First-principles data

When a (0 1 0) slab of C54 titanium digermanide (Fddd) (10.8 Å thick) is calculated with DFT-PBEsol, the DOS near EF (about ±0.2 eV) is 0.537 states/eV per atom. We ran DFT-PBEsol on a silver-for-copper substitution (Ag_Cu) in CsCl-type YCu (1-in-16 replacement) and found that its a is 3.436 Å, its mean distance between the dopant and its 8 nearest neighbours is 3.030 Å and its ΔV/V (per-atom volumes) is 0.938 %. When a (0 0 1) slab of ruthenium arsenide (Pnma) (12.7 Å thick) is calculated with SevenNet-l3i5 (machine-learned potential), the surface energy is 1.0 J/m^2. We ran BLYP on a (0 1 0) slab of Ga3As2Sb (Cc) (3.6 Å thick) (remark: doubtful: it includes the strain energy of another functional's geometry) and found that its surface energy is 0.2 J/m^2.